DFT results

[rev-vdW-DF2] unmodified molybdenum (110), ordered monolayer of the phosphonic acid C11H23O3P (R-PO(OH)2 → RPO3H* + ½ H2, R = undec-10-enyl) (remark: this kind of calculation missed its lab check): surface density that minimises the energy per adsorbed molecule (3.58, 4.09 and 4.77 compared) = 4.77 molecules/nm²
[DFT-r2SCAN] B20 CoSi(001) / 7 atomic planes of Ta-terminated rock-salt TaN(111) / B20 CoSi(001) junction, layers given from bottom to top, coincidence supercell of 5:12:5 surface cells, strain ≤ 2.7%, close-packed directions rotated by 7° then 7° from one crystal to the next (remark: this method missed its lab check; an idealized interface): work of adhesion between the TaN and the upper CoSi = 4.28 J/m2
[optB88-vdW//r2SCAN+rVV10] bare W(110) slab, reaction SiH3(NSi2H6) → SiH2(NSi2H6)* + H* at a full inhibitor layer of (dimethylamino)trimethylsilane (bound by SiMe3(NMe2) → SiC5H14N* + ½ H2; 2.0 per nm²), surface cell area 1.48 nm² (remark: not checked against measurements; the inhibitors move aside, over an unknown barrier): transition-state energy referenced to the reactants at infinite separation = -2.38 eV, activation barrier relative to the adsorbed state = 0.01 eV, change in transition-state energy on inhibition, inhibited minus uninhibited, most favourable site on each surface = 2.98 eV, E(adsorbed products) − E(separated reactants) = -2.72 eV
[rev-vdW-DF2 on r2SCAN+rVV10 geometries] glassy Si2N2O, reaction Si-O + H2 → Si-H + H-O of one molecule with one Si-O bond, attack at the Si of one SiO3N1 unit, 1.63 Å bond picked for low saddle-point energy, leaving O shared by 2 Si with a bridging angle of 120° (remark: the same calculation in r2SCAN+rVV10 missed its lab check on reaction energies; a learned potential made the glass; the attacked bond doesn't fully break): reaction energy relative to the gas-phase molecule and the pristine glass (negative = exothermic) = 0.44 eV
[r2SCAN+rVV10] a 5-atom W cluster on bare α-Al2O3(0001), lowest form found, unreacted with the surface (remark: this method missed its lab check): E_b/n relative to isolated adatoms (positive = attractive) = 2.95 eV, energy cost of splitting off one atom as an isolated adatom = 3.79 eV, E/atom above the bulk metal = 3.15 eV, mean adsorption energy per atom relative to free atoms (positive = exothermic) = 5.20 eV, energy cost of dividing into two surface-bound clusters with 3 and 2 atoms = 4.91 eV
[ωB97M-V//PBE0-D3(BJ)] gas-phase reaction Mg(OSiMe3)2 → Mg(OSiMe3) + OSiMe3 (remark: not checked against measurements): BDE at 298 K = 481.2 kJ/mol, reaction free energy at 298 K and 1 bar = 430 kJ/mol, reaction free energy at 500 K and 1 bar = 392 kJ/mol, reaction free energy at 700 K and 1 bar = 354 kJ/mol
[DFT (LDA)] lutetium-doped wurtzite AlN (16.7% of cation sites), (0001) film, equibiaxial strain -1%, one SQS realization, cell contents Al40Lu8N48 (remark: not checked against measurements): ε_⊥(0) relative to c at fixed strain = 8.81, low-frequency dielectric constant for E ∥ c, clamped cell = 10.72
[PBE0-D3(BJ)/SMD//B3LYP-D4] HF-assisted Ge–F bond hydrolysis in aqueous [GeF4-F]⁻, 3 additional explicit H₂O, etchant at 1 mol L⁻¹, alternative pathway (associative) rather than the lowest found (remark: this method missed its lab check): Gibbs free energy of activation ΔG‡ at 25 °C for the greatest climb from the reactants or any previously reached minimum = 71.1 kJ/mol
[ωB97M-V/SMD//B3LYP-D4 with no outer waters] addition of one C2H3N4⁻ ligand to [Cu(H2O)4]⁺ in water to form neutral [Cu(C2H4N4)(OH)] with loss of 3 H2O, ligand, in any protonation state: 3-amino-1,2,4-triazole (remark: this method missed its lab check; the method's mean absolute error on like measurements is 8.1 log units): log₁₀ K_bind (25 °C) = 15.5, ΔG° of reaction at 25 °C = -88.4 kJ/mol
[CCSD(T)//ωB97X-D3(BJ)] the gas-phase silylation SiHCl3 + SiH2Cl2 → SiHCl2SiHCl2 + HCl (remark: not checked against measurements): H(TS) − H(separated reactants) at 298 K on the singlet (S = 0) surface = 272.9 kJ/mol
[ωB97M-V/SMD//B3LYP-D4 with 12 explicit outer waters plus a DLPNO-CCSD(T) correction found without them] the aqueous equilibrium [WO2F(OH)(H2O)2] + HF ⇌ [WO2F2(H2O)2] + H2O (remark: not checked against measurements, and ωB97M-V/SMD's mean absolute error on binding constants is 1.8 log units): common logarithm of the reaction equilibrium constant at 25 °C = 3.9
[ωB97M-V/SMD//B3LYP-D4] aqueous-phase reaction SiH(GeH3)2-SiH3 + H2O (Si–Si cleavage, SiGe cluster model), 3 additional explicit water molecules, pure water, direct pathway without an adduct (remark: this method missed its lab check): Gibbs free energy of activation ΔG‡ at 25 °C for the greatest climb from the reactants or any previously reached minimum = 148.3 kJ/mol, common logarithm of the transition-state theory (TST) rate per bond per second in pure water at 25 °C = -13.2
[DD-r2SCAN] alpha-quartz SiO2 (P3221), Fe on Si's site, net spin 4 μB at charge 0 and 5 μB at charge -1, in a metastable form at charge -1 (remark: such values missed their lab check): vertical luminescence energy for conduction-band electron capture, initial defect charge 0 = 6.20 eV, vertical photoionisation energy for electron release from charge state -1 = 8.66 eV, vertical photoluminescence energy for hole capture at charge -1 = 1.92 eV, vertical photoionisation energy for hole release from charge state 0 = 4.38 eV
[HISS] V_O + N near the interface of a-HfO2 on a-InGaZn4O7, z = 0.9 Å into amorphous InGaZn4O7, with z = 0 at interface 2 (remark: one site in one model; a nearby site is lower; a lower state of another sort isn't counted; a lower structure may be missing; includes a wider rearrangement of the stack; not checked against measurements): E_bind of N (isolated-atom reference, positive = stable against loss of the atom), same charge +2 with and without the atom = 5.16 eV, E_bind of N (isolated-atom reference, positive = stable against loss of the atom), E_F at the amorphous InGaZn4O7 VBM = 10.64 eV, energy released on binding a free N atom, with the Fermi level at mid-gap of amorphous InGaZn4O7 = 7.25 eV
[HSE06 on r2SCAN geometries] low-density a-InGaZnO4 (ρ = 5.53 g/cm³), O atom (bonded to 2 In and 1 Ga; 2.64 Å from the defect) at an O vacancy holding one H (charge +1; as H on metal; the missing O was bonded to 1 In and 2 Ga; nearest metals Ga at 1.8 Å, Ga at 1.8 Å, In at 2.2 Å, Zn at 3.4 Å and In at 3.4 Å) (remark: such values missed their lab check; a learned potential made the glass): ¹⁷O NMR quadrupolar coupling parameter C_Q = 5.44 MHz
[r2SCAN with HSE06 band edges] tetragonal BaTiO3, indium dopant on a barium site (InBa) (remark: the perfect host is probably unstable at 0 K; the host's gap is unsure; this method missed its lab check): charge-state transition level (+/0) referenced to the VBM = 2.44 eV, charge-state transition level (+/0) under the CBM = 0.87 eV, charge-state transition level (0/−) referenced to the VBM = 2.76 eV, charge-state transition level (0/−) under the CBM = 0.54 eV
[binary-encounter-Bethe (BEB) theory on Hartree-Fock orbitals with an ωB97M-V threshold] gaseous InMe2(NHtBu), name: (tert-butylamido)dimethylindium (remark: not checked against measurements): ionization rate constant K_iz for Maxwellian electrons at T_e = 2 eV = 7.2e-16 m³/s, ionization rate constant K_iz for Maxwellian electrons at T_e = 3 eV = 5e-15 m³/s, ionization rate constant K_iz for Maxwellian electrons at T_e = 5 eV = 3e-14 m³/s, ionization rate constant K_iz for Maxwellian electrons at T_e = 10 eV = 1.6e-13 m³/s
[r2SCAN-D4//ωB97X-D3(BJ)] dissociative electron capture by gaseous LaBr2(NH2) to give LaBr(NH2)⁻ and atomic bromine (remark: not checked against measurements): 0 K thermochemical threshold energy = 4.04 eV
[harmonic transition-state theory on r2SCAN+rVV10//rev-vdW-DF2] the reaction Rh(CO)* → Rh* + CO* on Rh(111) precovered with 7.9 O per nm², 1.01 nm² cell (remark: the same calculation in rev-vdW-DF2 missed its lab check on clean surfaces' barriers; the layer rearranges into a higher form than its reference, and a lower one may exist; the search may have missed a lower arrangement of the layer; the slab's lower magnetic state isn't used): log10 of the rate constant of the forward reaction in s⁻¹ at 200 °C = 6.4, log10 of the rate constant of the forward reaction in s⁻¹ at 300 °C = 7.5, log10 of the rate constant of the forward reaction in s⁻¹ at 400 °C = 8.3, log10 of the reverse reaction rate per site in s⁻¹ at unit coverages and 300 °C = 6.4
[DFT-r2SCAN] hexagonal GaAs (P63mc, hexagonal), extrinsic-type stacking fault on the (0001) plane, periodic images 56 Å apart (remark: not checked against measurements; a shift away from the gap comes only from the repetition): computed bandgap narrowing = 0.005 eV, ΔE_v relative to the perfect crystal = -0.010 eV, conduction-band-edge shift with respect to the defect-free crystal, ΔE_CBM = -0.015 eV
[DFT-r2SCAN] amorphous indium zinc oxide with an atomic In:Zn ratio of 1:3, O atom (bonded to 2 In and 1 Zn; 2.63 Å from the defect) at an O vacancy (charge +2; the missing O was bonded to 2 In and 2 Zn; nearest metals In at 2.2 Å, Zn at 2.5 Å, Zn at 2.5 Å, In at 2.7 Å and In at 3.2 Å) (remark: not checked against measurements; a learned potential made the glass; without the cell's charged background, about 0.2 eV higher per unit of positive charge; with the core hole its sign may differ): initial-state contribution to the O 1s binding energy shift from the average over O atoms in the defect-free film = 0.06 eV, initial-state O 1s core-level binding energy shift relative to the same atom in the defect-free structure = 0.24 eV
[rev-vdW-DF2] CO2 on the Mo/Si-terminated (110) surface of tetragonal MoSi2 (remark: this method missed its lab check): E_ads (negative if bound) = -0.94 eV, formation energy taking H2O(g), CH4(g) and H2(g) as reference states = 1.04 eV
[DFT-r2SCAN] Si (Fd-3m, cubic), ordered Ge-for-Si substitution (1 per 32 Si sites), neutral Si31Ge supercell, space group I-43m, (111)[11-2] shear, all other stress components relaxed (remark: not checked against measurements; earlier instabilities weren't tested): ideal shear strength (ISS) taken as the first peak in true stress = 9.33 GPa, γ_eng at τ_peak = 38.5 %, change in ideal shear strength relative to the pure host = -1.4 %
[PBE0-D3(BJ) on r2SCAN+rVV10 geometries] x = 1.5 composition of a-SiOₓ modeled by Si44O66, reaction Si-O + H2O → Si-OH + H-O of one molecule with one Si-O bond, attack on Si bonded to 4 O, cleaving one typical 1.64 Å bond to O that bridges 2 Si at 124° (remark: not checked against measurements; the glass is a bond-switching model): pre-reaction complex (PRC) formation energy from the free gas molecule and the empty glass host = -0.57 eV